Computed values

Compound; Symmetry; System; Method; Remark; Result
TiF4* → TiF3* + F* on Si-terminated C54-TiSi2(111) with 17.6 H/nm² preadsorbed; -; surface cell area 1.36 nm²; r²SCAN+rVV10//rev-vdW-DF2; "the same calculation in rev-vdW-DF2 missed its lab check on clean surfaces' barriers; the layer has a lower arrangement that the search missed; the surface itself rearranges; the layer rearranges into a higher form than its reference, and a lower one may exist; the search may have missed a lower arrangement of the layer; may include a further rebuilding of the surface"; "E_TS relative to the gas-phase reactant 0.57 eV; change in transition-state energy from the clean surface, with both energies relative to the gas 0.69 eV"
Re; P63/mmc; F migration by the interstitial mechanism, at the highest saddle for diffusion along [001], F next to 3 Re; r²SCAN; -; "minimum F-Re distance 1.95 angstrom; distance between the F atom and the closest Re site of the perfect lattice 1.60 angstrom; site-to-site distance d for the F jump 0.94 angstrom"
reaction W(C6H6)2(g) + 15 O3(g) → W(s) + C6H6(g) + 6 CO2(g) + 15 O2(g) + 3 H2O(g); -; -; rev-vdW-DF2; this method missed its lab check, putting depositions too far uphill; "ΔE_elec of reaction -53.02 eV; reaction free energy at 200 °C with each gas at 1 bar -59.03 eV; reaction free energy at 300 °C with each gas at 1 bar -60.35 eV; reaction free energy at 400 °C with each gas at 1 bar -61.63 eV"
fully dehydroxylated α-quartz SiO2(0001) surface terminated by siloxane bridges; -; reaction N2H4 → NHNH2* + H* (dissociative adsorption), 1.44 nm² supercell; HSE06-D3(BJ)//r²SCAN+rVV10; one edge is a state of the slab's back; "calculated thin-slab E_g including surface states prior to reaction 7.71 eV; E_HOMO (slab, vs. vacuum, before reaction) -9.71 eV; slab LUMO energy relative to vacuum before the reaction step -2.00 eV"
decomposition of adsorbed CHC to adsorbed CH and adsorbed atomic carbon on Si/Ti-terminated Ti5Si3(0001); -; -; harmonic transition-state theory on RPBE//rev-vdW-DF2; "the program warned about an electronic state; an adsorbed atom has sunk below the surface"; 300 °C reverse rate constant per site at unit coverages, log10(k/s⁻¹) -20.7
reaction Ru(CH2CHCH2)2(cod)* → Ru(cyclo[CCH2CH2CHCHCH2CH2CH])(CH2CHCH2)2* + H* on Ru(0001) precovered with 1.9 CH2CHCH2 per nm²; -; 1.59 nm² cell, cod: 1,5-cyclooctadiene; harmonic transition-state theory on RPBE//rev-vdW-DF2; "the barrier may be too high, as the path starts above the reactants' lowest state; may be too fast, as any rise to the separated fragments isn't counted; the reactant is unbound in this method, so this means little"; "log10 of the forward rate coefficient in s⁻¹ at 200 °C -10.6; log10 of the forward rate coefficient in s⁻¹ at 300 °C -6.5; log10 of the forward rate coefficient in s⁻¹ at 400 °C -3.6"
reaction Ti(CH3CH(CH3)O)* → TiO* + CH3CHCH3* on N/Ti-terminated TiN(100); -; -; harmonic transition-state theory on r²SCAN+rVV10//rev-vdW-DF2; the same calculation in rev-vdW-DF2 missed its lab check on barriers; "log10 of the forward rate coefficient in s⁻¹ at 200 °C 4.1; log10 of the forward rate coefficient in s⁻¹ at 300 °C 5.8; log10 of the forward rate coefficient in s⁻¹ at 400 °C 7.0; 300 °C reverse rate constant per site at unit coverages, log10(k/s⁻¹) -0.6"
anatase-phase TiO2 with 1 Zn substituted for Ti and 2 H inserted interstitially in a cell of 16 formula units; -; most stable of the configurations tested, unstressed; HSE06 on r²SCAN+rVV10 geometries; "the same calculation in r2SCAN+rVV10 missed its lab check; the rutile cell can't hold a distortion that may lower it; these methods wrongly put other TiO2 phases below rutile"; total energy referenced to the rutile polymorph -56.3 meV per formula unit
O-for-N substitution at a threefold N bonded to three Ga, close to the interface between Si3N4 and the polar faces of Al0.25Ga0.75N; -; 1.0 Å deep in Al0.25Ga0.75N, interface 2, N-face (000-1) Al0.25Ga0.75N/Si3N4; HSE; one site in one model; "net spin moment of the cell at charge 0 0.00 Bohr magnetons; d(O–Ga), shortest bond of the O atom, q = 0 1.889 angstrom; IAO atomic charge of O for the defect in charge state 0 -0.74 e"
OH-terminated amorphous Al2O3 (7.2 OH nm⁻²); -; "Cl atom (in Cl5Si2; bonded to Si; one of 5 alike) of the adsorbed product of the step O-H* + Si2Cl6 → O-Si(SiCl3)Cl2* + HCl (SiCl3 = trichlorosilyl), θ = 0.90 nm⁻²"; PBEsol ΔSCF on r²SCAN+rVV10 geometries; "its lab check passed, but had no case like this; one small patch, and a learned potential made the glass; the surface is metastable, as it has a lower form; the product may have lower forms"; Cl 2p3/2 core ionization energy (relative to the vacuum level of the surface with no adsorbate, calibrated using one experimental peak) 205.18 eV
amorphous InGaZnO4; -; reaction Ga-O + NH3 → Ga-NH2 + H-O of one molecule with one Ga-O bond, at one 1.91 Å bond picked for a low transition state, with the attacked Ga bonded to 5 O, and the leaving O to 2 Ga and 1 In at angles of 104° and 105° to the bond; r²SCAN+rVV10; "barely checked against measurements; a learned potential made the glass; other bonds change too; probably about 0.2 eV too low, to judge by coupled cluster on molecules; the search is unsure in glasses with a metal; includes the molecule's move from another atom, where it may react more easily"; activation barrier ΔE‡ referenced to the molecule's most stable precursor state at the bond 1.04 eV
first transition state for cleavage of the Si-N bond in the silicon nitride cluster model Si(NH2)3-NH2 by aqueous HF2⁻; -; "6 further explicit waters, etchant at 1 mol/L, associative path; at this point: Si-F forms"; B3LYP-D4/C-PCM; -; "silicon–nitrogen separation along the bond to the leaving group 1.845 angstrom; magnitude of the imaginary wavenumber 142 cm-1; length of the partially formed Si-F bond 2.412 angstrom; angle between the forming bond and the leaving-group bond 76 deg"
hydroxylated (111)-oriented slab of bixbyite Y2O3 with 3.1 bridged OH groups per nm²; -; "surface Y atom (bonded to 5 O, and to 2 O of the adsorbate; 1.4 Å below the adsorbate-free surface's top heavy atom) beside reacted acetylacetone (enol) (split into C5H7O2 (on Y) and H (on O)), θ = 0.52 nm⁻²"; r²SCAN+rVV10; other products may be lower; "shortest Y-O bond distance 2.17 angstrom; d_max(Y–O) 2.49 angstrom; d_min(Y_surf–O_ads) 2.39 angstrom; maximum Y–O bond distance to the adsorbate 2.72 angstrom"
SiO2/Si3N4; -; "N atom (bonded to 1 B at 1.50 Å and 2 Si at 1.75 to 1.78 Å; bonded to the added B; 5.2 Å into the amorphous Si3N4 from the interface) at a Si dangling bond (backed by three N) with B in place of the Si (charge 0; 6.6 Å into the amorphous Si3N4 from the interface) in a stack"; r²SCAN ΔSCF on HSE06 geometries; "atoms' shifts narrowly missed their lab check; one small model of the interface"; N 1s binding energy shift relative to the average inside the defect-free amorphous Si3N4 0.27 eV
clean GaP (110); -; neutral N atom on P's site, 1.25 nm² surface cell; ωB97M-V//r²SCAN+rVV10; r2SCAN+rVV10 missed its lab check; "segregation energy from the sixth atomic layer to the top atomic layer, negative if favourable -0.20 eV; total-energy difference E_2nd layer − E_6th layer -0.30 eV; E_seg(6→3), negative = favourable 0.09 eV; segregation energy from the sixth to the fourth atomic layer, negative if favourable -0.03 eV"
bare (111)-oriented iridium surface; -; "N atom (in a molecule with no bond to the surface; bonded to H and 2 Si) of intact adsorbed SiMe3(NHSiMe3), θ = 0.98 nm⁻²"; RPBE ΔSCF on r²SCAN+rVV10 geometries; "its lab check passed, but had no case like this; at best metastable, as a reacted form is lower"; BE(N 1s) relative to the Fermi edge with single-line experimental calibration 396.77 eV